Calculated properties

PBE predicts that Hf2TiN3 in I4/mmm has a DOS within ~0.2 eV of EF of 0.340 states/eV per atom.